4H-carborundum, interstitial fluorine atom paired with an interstitial fluorine atom (F_i–F_i), 4H polytype, charge -1, spin 1/2, about Cs symmetry, nucleus: C with 4 Si at 1.85 to 1.89 Å, 2.65 Å from the atom with the most spin, mean of 2 alike by DFT-HSE06 (remark: this charge is never the stable one) → smallest-magnitude principal value of the ¹³C hyperfine tensor 23.9 MHz, ¹³C hyperfine tensor eigenvalue with the second-largest absolute value 24.2 MHz, largest-magnitude principal component of the carbon-13 HFC tensor 35.0 MHz, core contribution to A_iso(¹³C) -2.91 MHz
TaSi2 in P6222, off-center F on Ta's site by LAK + defect scattering theory (remark: not checked against measurements) → Δρ0,avg/c in the dilute limit 76.0 μΩ cm per at.%
cubic Ag2 Al1 Sc1 in Fm-3m, cubic by r²SCAN with spin–orbit coupling (remark: not checked against measurements) → ρλ at constant λ 14.2 ×10⁻¹⁶ Ω m²
IrSi in Pnma, interstitial N, most stable site, N next to 1 Si and 3 Ir, N taken from N2 gas by PBEsol on rescaled r²SCAN geometries (remark: not checked against measurements) → solution energy without ZPE correction 1.65 eV, ΔE_sol (with r2SCAN ZPE correction) 1.69 eV